DFT results

When the reaction C2H5O* → C2H4O + H* at a full inhibitor layer of ethanol (bound by EtOH → C2H5O* + ½ H2; 4.2 per nm²) on bare Pt(111) (1.67 nm² cell) is calculated with transition-state theory on optB88-vdW//r²SCAN+rVV10 (remark: r2SCAN+rVV10 missed its lab check on layers' densities and losses; other bonds change too), the Arrhenius activation energy for the forward reaction (250 °C) is 0.79 eV, the log10 of the forward rate constant in s⁻¹ at 250 °C is 5.9, the log k<sub>b</sub> (base 10, backward reaction, s⁻¹) at 250 °C is 10.7, the Arrhenius activation energy for desorption of the gaseous product at 250 °C is 0.72 eV and the log10 of the desorption rate constant of the gaseous product in s⁻¹ at 250 °C is 9.4. When the etch step (*O)2Si(CH3)2 + H2O(g) → (*O)2Si(CH3)(OH) + CH4(g) (H2O replacing CH3) on amorphous SiO<sub>2</sub> surface bearing 4.1 Si-CH<sub>3</sub> groups per square nanometer (reacting Si: initial d(Si-O) = 1.64, 1.65 Å, d(Si-C) = 1.84, 1.85 Å, 1.85 Å bond broken, 1.45 nm² supercell) is calculated with rev-vdW-DF2//r²SCAN+rVV10 (remark: r2SCAN+rVV10 missed its lab check on barriers; may include the release of crowding strain; one patch of a glass that a learned potential made; one site of one small amorphous model), the activation barrier relative to the adsorbed reactants is 2.11 eV, the barrier height relative to the separated reactants is 1.78 eV and the energy barrier for the back reaction from the adsorbed product complex is 3.16 eV. We ran ωB97X-D3(BJ) on the gas-phase oxidative addition RhCl(CO) + CH4 → RhH(CH3)Cl(CO) and found that its charge on the rhodium centre in the product by Hirshfeld partitioning is 0.37 e. When AlH<sub>2</sub>Cl* dissociation to AlH<sub>2</sub>* + Cl* at the (0001) surface of ruthenium is calculated with rev-vdW-DF2 (remark: this method missed its lab check; the saddle is mainly another motion than the bond's breaking), the forward activation barrier from the adsorbed reactant is 0.69 eV and the transition-state energy referenced to the vapour-phase reactant is -2.90 eV. When tetragonal (P42/nmc) ZrO2 with La on 12.5% of the cation sites and compensating vacancies on 3.12% of the O sites, with the dopants clustered on neighbouring sites (stress-free, Zr28La4O62 cell) is calculated with PBEsol (remark: not checked against measurements; the tetragonal cell is distorted, and is tetragonal only on average; the atoms moved further after the cell was relaxed, which leaves some stress), the ε<sub>∞</sub> (mean) is 5.41. When the fragmentation of gaseous Bi(SiH<sub>3</sub>) into Bi⁻ and SiH<sub>3</sub> upon electron attachment is calculated with ωB97M-V//ωB97X-D3(BJ) (remark: not checked against measurements), the reaction threshold energy from thermochemistry at 0 K is 0.93 eV. We ran rev-vdW-DF2//r²SCAN+rVV10 on Al(NMe2)3 adsorbed on hydroxylated monoclinic HfO2(-111), with 2.3 terminal OH and 2.3 bridging OH per nm² (coverage 0.76 per nm², intact) (remark: not checked against measurements; counts from the monomer, though the vapour can be largely dimers) and found that its adsorbate binding energy E<sub>b</sub> (more negative = stronger binding) is -3.05 eV. We ran LDA on r²SCAN+rVV10 geometries on a 180° ferroelectric domain wall lying in the (21-30) plane of wurtzite GaN (IDB* with kinks 2.5 u.c. apart, migration step = shift of the existing kinks, -1% biaxial strain ⊥ c) (remark: not checked against measurements) and found that its E<sub>DW</sub> is 422.3 mJ/m² and its ΔE‡ for a one-step displacement of the whole domain wall, per wall area is 232.3 mJ/m². We ran r²SCAN + transition-state theory with a kT/h prefactor on an O vacancy near the interface of amorphous Al2O3 on amorphous InGaZnO4 (2.0 Å into the amorphous Al2O3 from interface 1, total charge +1, reaction: H in the O vacancy → the vacancy + H on a nearby anion) (remark: one path at one site in one model; the products have a lower arrangement; not checked against measurements) and found that its base-10 logarithm of the reverse rate constant (s⁻¹) including zero-point energy at 125 °C is 4.1 and its base-10 logarithm of the reverse rate constant (s⁻¹) including zero-point energy at 400 °C is 8.0. When the gas-phase reaction Ta(CH3O)5 → Ta(CH3O)3(HCHO) + CH3OH is calculated with rev-vdW-DF2//PBE0-D3(BJ) (remark: the same calculation in ωB97M-V missed its lab check on main-group barriers; the saddle lies below the separated products), the single-step activation enthalpy at 298 K is 171.4 kJ mol⁻¹. We ran r2SCAN on Sn-doped SiGe (F-43m, 8.7×10²⁰ cm⁻³, 3.7% of Si sites substituted) (ordered alloy, neutral dopants in a periodic supercell, undoped r2SCAN lattice parameters, without SOC) (remark: not checked against measurements) and found that its Ω<sub>cell</sub> × rms electron–dopant matrix element M<sub>kk</sub>′ for k and k′ 1.07 Å⁻¹ apart at 0.12 eV from the band edge is 9 eV Å³. We ran PBE0-D3(BJ)/SMD//B3LYP-D4 on the aqueous cleavage of the Si-Cl bond of Si(OSiH3)(OH)2-Cl (a cluster model of SiO2 with leftover Cl) by water (extra explicit H2O: 3, medium: pure water, path: associative, not the lowest found) (remark: this method missed its lab check) and found that its free energy of activation ΔG<sub>act</sub> (25 °C, max. rise from reactants or any prior minimum) is 44.5 kJ mol⁻¹.